Calculated properties

crystal, symmetry, method, result
Sr4Zr3O10, "I4/mmm, No. 139", HSE06, ε_∞ 3.84; optical refractive index 1.96; optical anisotropy Δn 0.009; R (below E_g) 0.105; optical polarizability 29.1 Å³ per formula unit
SrY2RhO6, "P21/c, No. 14", HSE06, ε_∞ 4.64; optical refractive index 2.15; optical anisotropy Δn 0.164; R (below E_g) 0.134; optical polarizability 17.8 Å³ per formula unit
Ba4P2O, "I4/mmm, No. 139", HSE06, ε_∞ 6.89; optical refractive index 2.63; optical anisotropy Δn 0.073; R (below E_g) 0.201; optical polarizability 34.7 Å³ per formula unit
SrMg3TiN4, Cm, r2SCAN, ε_∞ 5.54; ionic dielectric constant 10.0; optical refractive index 2.35; optical anisotropy Δn 0.073; R (below E_g) 0.163; optical polarizability 17.3 Å³ per formula unit
La2MnGaO6, "P21/c, No. 14", HSE06, ε_∞ 4.73; optical refractive index 2.17; optical anisotropy Δn 0.132; R (below E_g) 0.137; optical polarizability 16.0 Å³ per formula unit
Sr4Al6O12Se, "I-43m, No. 217", r2SCAN, ε_∞ 2.76; ionic dielectric constant 6.31; optical refractive index 1.66; optical anisotropy Δn 0.000; R (below E_g) 0.062; optical polarizability 35.7 Å³ per formula unit
Fe2(HPO3)F2, "Pnma, No. 62", r2SCAN+U and HSE06, ε_∞ 2.77; ionic dielectric constant 4.15; optical refractive index 1.66; optical anisotropy Δn 0.066; R (below E_g) 0.062; optical polarizability 9.00 Å³ per formula unit
defect chalcopyrite HgAl2Te4, -, HSE06, ε_∞ 7.93; optical refractive index 2.82; optical anisotropy Δn 0.053; R (below E_g) 0.226; optical polarizability 37.5 Å³ per formula unit